Simulation summary

At the DFT-HSE06 level, MnCr2SnO6 (manganese chromium tin oxide) (space group R3) shows a calculated band gap of 3.4 eV. According to DFT-r2SCAN, TaNbCo6 (space group Fm-3m) (+2% biaxial strain in the (110) plane) has a density of states within about 0.2 eV of the Fermi level of 0.751 states/eV per atom, an energy relative to the unstrained cell of 15.36 meV/atom and a mean in-plane stress, positive in tension of 10.13 GPa. At the DFT-r2SCAN level, the Zr-Au-In compound Zr4AuIn3 (space group P4/mmm) shows a formation energy of -0.5 eV/atom. At the DFT-HSE06 level, Heusler MnCo2Sn (uniaxial strain ∥ [110]: +3%, transverse dimensions constant) shows a density of states within about 0.2 eV of the Fermi level of 0.535 states/eV per atom, a spin polarisation near the Fermi level of -60.19 % and a largest spin moment on one atom of 4.132 μB. When unstrained MnCo2Sn (L2_1, Fm-3m) is measured, the ordered moment is 3.6 μB (for Mn). According to DFT-HSE06, CuAuCdGeS3Te (space group P1) (under 4 GPa) (remark: doubtful: two programs disagree under PBEsol) has a calculated band gap of 1.2 eV. At the GLLB-SC level, YSbSe4 (space group P-1) (under 0.5 GPa) shows a calculated band gap of 1.6 eV. According to DFT-r2SCAN, gallium(III) oxide (Ga2O3) (space group Pbcn) (under uniaxial strain of +1% in the [001] direction) (remark: without LO-TO splitting) has a highest zone-center phonon of 724 cm-1. Experiment gives unstrained Ga2O3 (β, C2/m) a highest zone-centre phonon of 772 cm⁻¹ (298 K, Ag(10), highest Raman-active mode). According to DFT-PBEsol, LaRu2Al2B (lanthanum ruthenium aluminum boride) (space group P4/mmm) has a formation energy of -0.6 eV/atom.